Sr2GeSe4 (Ama2), Se(Ge)
functional: DD-RSH-CAM
remark: further charges may be stable
(2+/0) transition level above the valence band: 1.39 eV
(2+/0) transition level below the conduction band: 1.90 eV
acceptor ionization energy (0/-): 2.12 eV
(0/-) acceptor level below the conduction band: 1.16 eV
(-/2-) double acceptor level above the valence band: 2.12 eV
(-/2-) double acceptor level below the conduction band: 1.16 eV

Sc4Mg3Ni (P4/mmm), (001) surface, ending in Mg over Sc, Mg and Sc and, on the other side, ending in Sc over Ni
functional: r²SCAN
average surface energy: 0.97 J m-2
average isotropic surface stress (positive = tensile): 0.5 N/m

wurtzite-derived Mg2SbN3 (Cmc21), interstitial N
functional: HSE
remark: further charges may be stable
(3+/2+) triple donor level above the valence band: 0.58 eV
(3+/2+) triple donor level below the conduction band: 2.12 eV
(2+/+) double donor level above the valence band: 0.91 eV
(2+/+) double donor level below the conduction band: 1.80 eV
(+/0) donor level above the valence band: 1.11 eV
donor ionization energy (+/0): 1.59 eV

monoclinic hafnium(IV) oxide (P21/c), N(i)-N(i) pair
functional: PBE0
remark: the host may rearrange around N_i–N_i(-4); N_i–N_i(-4) may not be converged; N_i–N_i(-6) can rearrange into a lower defect; N_i–N_i(-6) is lower with its parts further apart; the host may rearrange around N_i–N_i(-6); N_i–N_i(-6) may not be converged
(4-/6-) transition level above the valence band: 5.39 eV

ditantalum pentoxide (Cm), Ta(i)
functional: r²SCAN with HSE06 band edges
remark: further charges may be stable
zero-phonon line for hole capture in charge state +3: 3.62 eV
Franck–Condon shift for hole capture at charge +3: 0.81 eV
mean phonon energy Eph for capture of a hole by the +3 charge state: 56 meV
Huang–Rhys factor (lower bound) for hole capture in the +3 charge state: 14.4
classical activation energy for non-radiative capture of a hole by the defect with charge +3: 2.45 eV
PL peak position for radiative hole capture by the +3 charge state: 2.82 eV

cubic perovskite strontium titanium trioxide, Ni(Ti)
functional: r²SCAN with HSE06 band edges
remark: further charges may be stable; The perfect crystal gains by a distortion that a defect or a carrier set off in another calculation, so it is probably unstable at 0 K, and these numbers are for the undistorted form
acceptor ionization energy (0/-): 1.48 eV
(0/-) acceptor level below the conduction band: 1.86 eV
(-/2-) double acceptor level above the valence band: 1.49 eV
(-/2-) double acceptor level below the conduction band: 1.85 eV

Rh2CaSi2(001) surface (I4/mmm), top layer a half-occupied layer of Ca, then Si
functional: r²SCAN
direction-averaged surface stress (tensile positive): 0.3 N/m

gallium(III) arsenate(110) surface (C2221), top layer GaO, then O
functional: r²SCAN
offset of occupied surface levels above the VB edge: 0.20 eV
direction-averaged surface stress (tensile positive): -0.4 N/m

CuEuAs(10-11) surface (P63/mmc), top layer Eu, then Cu
functional: r²SCAN
work function: 2.55 eV

SnP4O12 (Pbcn), (010) surface, ending in SnP2O4 over 2 O, from the bulk band edges
functional: HSE
electron affinity χ: 3.93 eV

Hf4CaSr3O12 (Pm), Va(O), Wyck. 1b, frac. coords. 0.07 0.5 0.51
functional: r²SCAN with HSE06 band edges
remark: further charges may be stable
number of unpaired spins in charge state +2: 0.00
number of unpaired spins in charge state +1: 1
number of unpaired spins in charge state 0: 0.00

WCaSr2O6 (I4/m), Nb(W)
functional: r²SCAN with HSE06 band edges
remark: The perfect crystal gains by a distortion that a defect or a carrier set off in another calculation, so it is probably unstable at 0 K, and these numbers are for the undistorted form
number of unpaired spins in charge state +1: 0.00
number of unpaired spins in charge state 0: 1
number of unpaired spins in charge state -1: 0.00

Th(C2O4)2·2H2O (C2/c)
functional: r²SCAN+rVV10
χ (monolayer): 2.95 eV
layer height h from lowest to highest nucleus: 5.77 Å
centre-to-centre layer separation in the crystal: 4.97 Å
minimum interatomic separation between neighbouring layers: 1.83 Å

BaRh2GaGe (I4mm), (001) surface, ending in half a plane of Ba over Ge and, on the other side, ending in half a plane of Ba over Ga
functional: r²SCAN
average surface energy: 0.81 J m-2
average isotropic surface stress (positive = tensile): 0.3 N/m

magnesium rubidium phosphate(001) surface (Pnma), top layer O, then Rb, from the bulk band edges
functional: HSE
ionization potential: 6.50 eV

ZnMg2Se2S (Cmc21), F(Se)
functional: r²SCAN with HSE06 band edges
zero-phonon line for hole capture in charge state 0: 2.66 eV
Franck–Condon shift for hole capture at charge 0: 1.16 eV
mean phonon energy Eph for capture of a hole by the 0 charge state: 24 meV
Huang–Rhys factor (lower bound) for hole capture in the 0 charge state: 48.2
classical activation energy for non-radiative capture of a hole by the defect with charge 0: 0.48 eV
PL peak position for radiative hole capture by the 0 charge state: 1.49 eV

zinc-blende CdTe (F-43m), P on Te's site next to a vacancy of Cd
functional: HSE
remark: P_Te–v_Cd(+3) can rearrange into a lower defect; the host may rearrange around P_Te–v_Cd(+1); P_Te–v_Cd can rearrange into a lower defect
(3+/+) transition level above the valence band: 0.39 eV
(3+/+) transition level below the conduction band: 1.12 eV

Sc5AsS4 (Immm), (001) surface, ending in half a plane of ScS over ScS, ScS and ScAs and, on the other side, ending in half a plane of ScS over ScS and ScAs
functional: r²SCAN
average surface energy: 1.01 J m-2
average isotropic surface stress (positive = tensile): 0.9 N/m

Ga2TeSe2 (I41md), Va(Te)
functional: HSE
remark: further charges may be stable
(2+/0) transition level above the valence band: 0.28 eV
(2+/0) transition level below the conduction band: 2.24 eV
acceptor ionization energy (0/-): 1.64 eV
(0/-) acceptor level below the conduction band: 0.89 eV
(-/2-) double acceptor level above the valence band: 1.81 eV
(-/2-) double acceptor level below the conduction band: 0.72 eV

monoclinic zirconium(IV) oxide, Hf(Zr)-H(i) pair
functional: HSE
metastable (+/0) donor level above the valence band: 5.08 eV
metastable donor ionization energy (+/0): 0.13 eV
metastable acceptor ionization energy (0/-): 2.91 eV
metastable (0/-) acceptor level below the conduction band: 2.29 eV

Bi2LaBaS6(011) surface (P21/c), top layer S, then S and Bi
functional: r²SCAN+rVV10
E_surf: 0.75 J m-2

InGaZnO4 (P2/m), vacancy of O next to interstitial H, an ordered alloy
functional: r²SCAN
remark: v_O–H_i(+3) may not be converged
metastable (3+/2+) triple donor level above the valence band: 1.51 eV

ZnSr2S3 (Pnma), Li(Zn), under the most favorable growth conditions for the defect
functional: r²SCAN with HSE06 band edges
defect formation energy ΔHD,q (q = +1, EF = EV): 0.43 eV
defect formation energy ΔHD,q (q = 0, EF = EV): 0.77 eV
defect formation energy ΔHD,q (q = -1, EF = EV): 1.32 eV

Ba3Ge2B6O16 (P-1), (011) surface, ending in half a plane of Ba over B, from the bulk band edges
functional: r²SCAN
electron affinity χ: 0.19 eV